DFT results

## IGZO (InGaZnO₄) (P2/m, #10), F-Li pair (F_O–Li_Zn), alloy in an ordered configuration
r²SCAN results
lowest energy found relative to the nearest-neighbour configuration for defects 3.85 Å apart in charge state 0: 0.41 eV
lowest energy found relative to the nearest-neighbour configuration for defects 4.44 Å apart in charge state 0: 0.35 eV
lowest energy found relative to the nearest-neighbour configuration for defects 4.95 Å apart in charge state 0: 0.32 eV

## Ca₂Ni₃CuSi₂ (calcium nickel copper silicide) (P3m1, #156), (101̄1) facet, Si-terminated, with Ni beneath
r²SCAN results
workfunction: 4.18 eV

## 4H-silicon carbide, As-N pair (As_Si–Nᵢ)
HSE06 results
remark: N_i can rearrange into a lower defect
binding energy E_b (positive means attraction) for As_Si• + Nᵢ• ⇌ (As_Si-Nᵢ)••: -0.59 eV
binding energy E_b (positive means attraction) for As_Si• + Nᵢ× ⇌ (As_Si-Nᵢ)•: 0.12 eV
binding energy E_b (positive means attraction) for As_Si• + Nᵢ′ ⇌ (As_Si-Nᵢ)×: 0.52 eV

## C8H9CoNO6 (P-1), (110) surface, ending in H (out of HON) over 2 H (out of 3 H), H (out of 3 H), ON (out of HON) and 2 H, from the bulk band edges
r2SCAN+rVV10 results
EA: 2.91 eV

## TmMo₆Se₈ Chevrel phase(011̄2), Se-terminated, with Se and Mo beneath
r²SCAN results
tensile surface stress τ averaged over in-plane directions: 0.9 N/m

## BiPCl (C2/m, #12)
r2SCAN+rVV10 results
cell volume per atom: 26.5 Å^3/atom

## Ba₃SrBiO₆ (barium strontium bismuth oxide) (R3̄, #148), (011̄2) facet, terminated by half a layer of Ba₂Sr₂, with O beneath, from the bulk band edges
r²SCAN results
EA: 1.12 eV

## AgCd₂AlO₄ (silver cadmium aluminum oxide) (I4̄2m, #121), Ag-on-Cd antisite (Ag_Cd)
DD-RSH-CAM results
remark: further charges may be stable
(0/+) level relative to the valence band maximum: 0.36 eV
donor ionization energy (0/+): 2.10 eV
acceptor ionization energy (-/0): 1.34 eV
(-/0) level's depth below the conduction band minimum: 1.11 eV